Simulation summary

At the DFT-PBE level, orthorhombic PbPd3Se4 (Pmmm) shows a density of states within about 0.2 eV of the Fermi level of 0.492 states/eV per atom.
At the revPBE level, cubic AuNi2Sn (Fm-3m) (at the lattice parameters of PdNi2Sn) shows a density of states within about 0.2 eV of the Fermi level of 0.559 states/eV per atom, a mean Fermi velocity of 6.320 10⁵ m/s and a largest spin moment on one atom of 0.000 μB.